DFT results

formula, space group, theory, density of states within about 0.2 eV of the Fermi level [states/eV per atom]
Ag4AuSnSb2, #115, HSEsol, 0.248
RuPtCu2Al2, #42, vdW-DF-C09, 0.526
Hf4RhCu, #65, r2SCAN, 0.532
Sc4Ge2N, #139, WC, 0.855